Task: estimate the PET-MAD-S 1.6 (machine-learned potential) result for Cs<sub>2</sub>LiRhF<sub>6</sub> [#164] (+2% uniaxial strain parallel to [11-20]).
Answer: energy relative to the unstrained cell 0.786 meV/atom and uniaxial stress, positive in tension 0.716 GPa

Q: What does HSE06+D3(BJ) give for TiPt<sub>2</sub>S<sub>2</sub>Se<sub>4</sub> [#156] (P = 1.5 GPa)?
A: The computed band gap is 0.00 eV.

Task: estimate the DFT-PBEsol result for RbKCo<sub>4</sub>Te<sub>4</sub> [#12] (nonmagnetic calculation).
Answer: volume 22.8 Å³ per atom

Task: estimate the HSE06+D3(BJ) result for C9H5N [P-1] (+1.5% biaxial strain in the (001) plane).
Answer: computed smallest direct gap 3.915 eV

Q: What does r2SCAN-L give for CaFeNiSi<sub>2</sub> [#119] (-3% (001) biaxial strain)?
A: The density of states within about 0.2 eV of the Fermi level is 0.426 states/eV per atom, the energy relative to the unstrained cell is 22.64 meV/atom and the mean in-plane stress, positive in tension is -8.052 GPa.

Q: What does GAM give for tetragonal Y2ScInAs4 [I-4m2]?
A: The density of states within about 0.2 eV of the Fermi level is 0.196 states/eV per atom.

Q: What does AM05 give for CaMnRuGe2 [I-4m2] (spins 120° spiral)?
A: The density of states within about 0.4 eV of the Fermi level is 0.683 states/eV per atom, the largest spin moment on one atom is 2.614 μB and the energy relative to the parallel start is 151.6 meV per Mn atom.

Q: What does DFT (LDA) give for FePd<sub>3</sub> [#59] (++−− spin pattern)?
A: The computed band gap is 0.00 eV.
In the lab, FePd3 (Pm-3m) shows a band gap of 0 eV (a metal, no gap).

Q: What does LDA+U give for Au<sub>2</sub>Co<sub>2</sub>TeO<sub>6</sub> [#12] (+4.5% (010) biaxial strain)?
A: The net magnetic moment is 0.54 μB per atom.

Q: What does DFT-r2SCAN give for InGaAl5N7 [R3m]?
A: The mean electron effective mass is 0.37 electron masses.

Q: What does PET-OMat-S (machine-learned potential) give for PbHfS3 [R3c] (-2.4% biaxial strain in the (0001) plane, other dimensions held)?
A: The energy relative to the unstrained cell is 16.66 meV/atom and the mean in-plane stress, positive in tension is -4.844 GPa.

Q: What does M06-HF give for La<sub>4</sub>PtO<sub>8</sub> [#65] (P = 3 GPa)?
A: The computed smallest direct gap is 10.16 eV.

Q: What does DFT-r2SCAN give for Co4CuAl3 [R-3m]?
A: The density is 7.089 g/cm³, the mean distance to the nearest neighbour is 2.422 Å, the lattice constant a is 3.975 Å, the lattice constant c is 19.52 Å and the mean distance from the Co site to its first shell of neighbours is 2.536 Å.

Task: estimate the TM result for AgInSeTe [#160] (+1.2% (0001) biaxial strain).
Answer: density of states within about 0.2 eV of the Fermi level 0.254 states/eV per atom, energy relative to the unstrained cell 1.872 meV/atom and mean in-plane stress, positive in tension 0.832 GPa

Task: estimate the DFT-PBEsol result for FeCoPdNi [#10] (+1% biaxial strain parallel to (001), zero out-of-plane strain).
Answer: density of states within about 0.2 eV of the Fermi level 0.947 states/eV per atom, mean Fermi velocity 3.120 10⁵ m/s, spin polarisation near the Fermi level -68.09 %, largest spin moment on one atom 2.825 μB, energy relative to the unstrained cell 3.474 meV/atom and mean in-plane stress, positive in tension 4.957 GPa

Task: estimate the DFT-HSE06 result for Fe<sub>6</sub>GaTl [#123] (remark: doubtful: it relaxed to a cell whose proportions differ from the given one's by over 8%).
Answer: density of states within about 0.2 eV of the Fermi level 0.334 states/eV per atom, spin polarisation near the Fermi level -31.32 %, shear modulus (Hill average) 42.53 GPa, Young's modulus (Hill average) 113.3 GPa, elastic constant C11 158.8 GPa and elastic constant C12 72.61 GPa

Q: What does TM give for Sn4GeSiC2 [Pm] (at 2 GPa)?
A: The computed band gap is 0.00 eV.

Task: estimate the MACE-MPA-0 (machine-learned potential) result for InGa<sub>3</sub>AsSb<sub>3</sub> [#38].
Answer: bulk modulus 47 GPa

Task: estimate the DFT-r2SCAN result for YGaSe<sub>3</sub> [#62].
Answer: hole mass (harmonic mean over directions) 0.409 m_e

Task: estimate the MEAM (force field) result for TiPd<sub>2</sub> [#139] (+3% uniaxial strain parallel to [100]).
Answer: energy relative to the unstrained cell 2.199 meV/atom and uniaxial stress, positive in tension 1.200 GPa

Q: What does SevenNet-0 (machine-learned potential) give for NbIr<sub>2</sub>Cu<sub>3</sub>Al<sub>2</sub> [#156]?
A: The elastic constant C44 is 22.04 GPa, the Poisson's ratio (Hill average) is 0.431, the longitudinal speed of sound in a polycrystal is 4.408 km/s, the transverse speed of sound in a polycrystal is 1.532 km/s and the elastic Debye temperature is 210.6 K.

Q: What does DFT-PBEsol give for Sn<sub>3</sub>Ge<sub>12</sub>Pb [#156] (-0.5% uniaxial strain parallel to [11-20])?
A: The energy relative to the unstrained cell is 0.119 meV/atom and the uniaxial stress, positive in tension is -0.320 GPa.

Task: estimate the GAM result for RuNiAl<sub>2</sub> [#123].
Answer: lowest optical phonon at the zone centre (negative if imaginary) 177.0 cm⁻¹

Task: estimate the DFT-r2SCAN result for RbMgCrBr<sub>6</sub> [#149] (remark: doubtful: two programs disagree under PBEsol).
Answer: mean electron effective mass 7.61 electron masses